Calculated properties

Experimentally, unstrained W (bcc, Im-3m) has a density of 19.25 g/cm³ (293 K, X-ray diffraction).
Task: estimate the GGA-PBE result for W (Im-3m) (-0.75% biaxial strain in the (110) plane).
Answer: density 19.11 g/cm³, mean distance to the nearest neighbour 2.736 Å, shortest distance from W to its first shell of neighbours 2.736 Å, longest distance from W to its first shell of neighbours 2.761 Å and strain normal to the (110) plane 0.633 %

Q: What does PET-OMat-S (machine-learned potential) give for ZrNi6Ge3Si3 (P-6m2)?
A: The elastic constant C44 is 68.04 GPa.